DFT results

crystal, space group, case, theory, remark, result
ZnAg₃Y₄(110), P4/mmm, 10.1 Å slab, r2SCAN, -, workfunction 3.4 eV
Al₅Cu₂Co₂Ru, Amm2, -, HSE06, -, net spin moment 0.3 μ_B/atom
Hg₂CdS₃, C2, "Bi_{Hg}, 1 out of 8", rVV10, -, computed largest gap near EF 0.737 eV; computed gap between the highest occupied and lowest unoccupied levels 0.000 eV
Zn₃AgBa₂Sb₄, C222, "Ge_{Sb} (site 1 of 3), 1 out of 12", HISS, doubtful, DOS within ~0.4 eV of EF 0.161 states/eV per atom
AgPt₂Sc, I4/mmm, "Zr_{Sc}, 1 out of 8", PBEsol, -, ΔE_sub 0.0 eV
Ni₅Sc₄Sr, P4/mmm, -, HSE12, -, computed bandgap 0.0 eV
K2TeI4, I4/mmm, "neutral K vacancy, 28-atom cell, from the pure elements", PET-OMat-S (machine-learned potential), -, E_form 2.7 eV
TaTi₃C₂N₂, R3̄m, "Nb_{Ta}, 1 out of 4", MS-PBEl, doubtful: it includes the strain energy of another functional's geometry, ΔE_sub 0.1 eV